First-principles data

When Br diffusion along the Σ11 [1-10] symmetric tilt boundary with a (113) boundary plane in fcc Rh is calculated with DFT-PBEsol (remark: the same calculation in r2SCAN missed its lab check), the E_m(Br_Rh–V_Rh) along [1-10] is 1.78 eV, the E_m(Br_Rh–V_Rh) along [33-2] is 2.58 eV, the E_m(Br_i) along [1-10], interstitial or interstitialcy is 1.09 eV and the E_m(Br_i) along [33-2], interstitial or interstitialcy is 1.56 eV.